First-principles data

| Crystal | Space group | Case | Theory | Remark | Result |
|---|---|---|---|---|---|
| TiAl3N4 | I4/mmm | (100) surface, 8.2 Å thick film | TM | - | vacuum work function 2.18 eV |
| Ni3In | I4/mmm | (100) surface, 5.7 Å film | r²SCAN | doubtful: it includes the strain energy of another functional's geometry | surface energy σ 1.82 J m⁻² |
| Ba2CuO3 | Immm | (100) surface, 9.4 Å thick film | MS-PBEl | - | vacuum work function 2.66 eV |
| Pd4Pt2CoAl2 | Cm | - | r²SCAN | - | highest spin magnetic moment among all atomic sites 2.135 μ_B |